Calculated properties

With DFT-r2SCAN, we obtain for SrAl2Te2Se2 (Pnc2, No. 30) a calculated lowest direct bandgap of 2.749 eV. Calculations on Lu3Y2GaN6 (P-6m2, No. 187) (in the Sc3Y2GaN6 lattice) with DFT-HSE06 yield a calculated lowest direct bandgap of 2.302 eV. Calculations on AlAsO4 (I-4, No. 82) ((001) biaxial strain, ε_∥ = +3%, ε_⊥ = 0) with DFT-HSE06 yield a calculated lowest direct bandgap of 6.349 eV, an elastic strain energy of 3.471 meV/atom and an average in-plane stress (tensile positive) of 1.382 GPa. With DFT-HSE06, we obtain for CsCl-type BaTe a calculated lowest direct bandgap of 1.728 eV. Calculations on Fr5CuO2Po (P4/mmm, No. 123) (uniaxial [110] strain of +1.5%, laterally clamped) with LC-ωPBE yield a calculated lowest direct bandgap of 6.027 eV. Calculations on Cs2AuCl (Cmcm) (+2.4% biaxial strain in the (001) plane, other dimensions held) with BEEF-vdW (remark: doubtful: it relaxed to a cell whose proportions differ from the given one's by over 8%) yield a calculated lowest direct bandgap of 2.010 eV. Calculations on GaAl4N5 (I4/m) (+1.5% uniaxial strain along [001]) with evGW0@r2SCAN yield a calculated lowest direct bandgap of 5.645 eV. With GLLB-SC, we obtain for Ag2VPO6 (C2/m, No. 12) (+2% (010) biaxial strain) a calculated lowest direct bandgap of 3.437 eV.